First-principles data

Compound & Symmetry & Method & Remark & Result \\
\hline
In$_{2}$HfO$_{5}$ & Cmcm & PBEsol & - & hole mass (harmonic mean over directions) 1.484 m_e; shear modulus (Hill average) 51.14 GPa; Young's modulus (Hill average) 138.5 GPa; Poisson's ratio (Hill average) 0.354; longitudinal speed of sound in a polycrystal 5.644 km/s \\
SrGaAlSe4 & #125 & r²SCAN & - & hole mass (harmonic mean over directions) 0.739 m_e \\
Sn$_{3}$SiO$_{8}$ & P$\bar{4}$m2 & r²SCAN & doubtful & hole mass (harmonic mean over directions) 3.428 m_e \\
Sr$_{4}$BiTe$_{2}$Br & I4/mmm & AM05 & - & hole mass (harmonic mean over directions) 0.416 m_e \\